Computed values

HSE06 hybrid DFT run on BaLa2O4 [Cmcm, #63], P(O) (next to 2 Ba and 2 La), doped with 6.25% phosphorus finished: theoretical gap between filled and empty levels = 1.214 eV, net spin moment of the cell = 1 μB, largest spin moment on one atom = 0.608 μB